{"compound": "TiSe2", "space_group": "P63mc", "system": "at 4 GPa", "method": "GAM", "remark": "doubtful: it includes the strain energy of another functional's geometry", "enthalpy relative to the R-3m structure [meV/atom]": -18.85}